DFT results

PET-OMat-S (machine-learned potential) run on SrTiNi2Sb2 [R3m] (remark: without LO-TO splitting) finished: top zone-centre optical mode = 274 cm-1
DFT (r2SCAN) run on Ga8P3As3Sb2 [Pm, monoclinic] finished: unit cell dimension a = 6.983 Å, unit cell dimension b = 4.035 Å, c = 13.38 Å, theoretical density = 5.006 g/cm³, mean NN distance = 2.422 Å, angle between the a and c axes of the conventional cell = 100.0 deg
DFT-PBEsol run on YScInN3 [Cm, monoclinic] (remark: doubtful) finished: reciprocal of the direction-averaged inverse hole effective mass = 0.393 m_0
revPBE run on CaFe2S4 [I41/amd, tetragonal], at p = 9 GPa finished: maximum local spin moment = 1.109 Bohr magnetons
DFT-PBE run on B1 gallium(III) arsenide finished: polycrystalline longitudinal elastic wave velocity vl = 4.054 km s⁻¹, isotropic aggregate VS = 1.890 km s⁻¹, θD from elastic constants = 234.9 K; vs experiment: GaAs (F-43m): longitudinal speed of sound = 5.12 km/s, transverse speed of sound = 3.35 km/s (300 K); GaAs (zincblende, F-43m): Debye temperature = 355 K
SevenNet-l3i5+D3(BJ) (machine-learned potential) run on Sc4AlN5 [I4/mmm], +2% uniaxial strain along [100], other dimensions held finished: energy difference ΔE with respect to the unstrained lattice = 5.424 meV per atom, uniaxial stress σ (positive in tension) = 7.931 GPa
SevenNet-0 (machine-learned potential) run on MgCdSn2O6 [R3, rhombohedral], (10-10)-plane biaxial strain: -0.75% finished: energy difference ΔE with respect to the unstrained lattice = 0.878 meV per atom, average in-plane stress (tensile positive) = -1.509 GPa
DFT-PBEsol run on Ge2BiSb3Se8 [Pm] finished: electronic density of states near the Fermi level (within about 0.4 eV) = 0.353 states/eV per atom
HSE06@PBE run on Na2HgO2 [I4/mmm, tetragonal], (001)-plane biaxial strain: +0.8% finished: calculated direct gap Eg,dir = 3.307 eV
PET-OMat-S (machine-learned potential) run on Mn3RhN [Pm-3m] finished: mean atomic volume = 11.9 A^3/atom
SevenNet-0 (machine-learned potential) run on CuAgO [F-43m] finished: mean atomic volume = 13.7 A^3/atom
MS2 run on BiGaSe2Te [P3m1, trigonal], at p = 0.5 GPa finished: electronic density of states near the Fermi level (within about 0.4 eV) = 0.209 states/eV per atom
SevenNet-l3i5 (machine-learned potential) run on FeNi2 [I4/mmm] finished: formation energy = -0.06 eV atom⁻¹
DFT-PBE run on W2CoNi [Pmmm], +0.75% biaxial strain in the (001) plane finished: mean atomic volume = 13.4 A^3/atom
DFT-PBEsol run on MoSe2, sheet, -2.4% uniaxial strain in its plane, at right angles to a shortest lattice vector finished: mean NN distance = 2.498 Å, vertical height h between the lowest and highest atoms = 3.350 Å, shortest bond length from Mo to its first coordination sphere = 2.498 Å, distance from Mo to its farthest first-shell neighbor = 2.516 Å, lateral strain ε_lat (in-plane) = 0.567 %
DFT-PBEsol run on ZrHfO4 [P21/c, monoclinic], uniaxially strained by -2.25% along [001], zero transverse strain finished: energy difference ΔE with respect to the unstrained lattice = 6.466 meV per atom, uniaxial stress σ (positive in tension) = -7.338 GPa